Calculated properties

According to PBEsol on HSE06 geometries, the Zn-Ni pair (Zn_Si–Ni_i) in diamond cubic silicon (Fd-3m, cubic) (charge 0, spin 1, about C3v symmetry, nucleus: Si with 4 Si at 2.36 Å, 5.99 Å from the atom with the most spin, mean of 6 alike) (remark: the ground state is unsure; the isotropic part lacks core polarization) has an isotropic ²⁹Si hyperfine coupling a of -6.45 MHz and an axial ²⁹Si hyperfine coupling b (A∥ = a + 2b) of -1.68 MHz.

At the hybrid DFT (HSE06) level, the B-vacancy pair (B_C–V_C) in 3C-silicon carbide (F-43m, cubic) (3C polytype, charge 0, spin 1/2, about Cs symmetry, nucleus: Si with 3 C at 1.87 to 1.92 Å, with the most spin) (remark: the isotropic part lacks core polarization) shows an isotropic ²⁹Si hyperfine coupling a of -159 MHz and an axial ²⁹Si hyperfine coupling b (A∥ = a + 2b) of -20.8 MHz.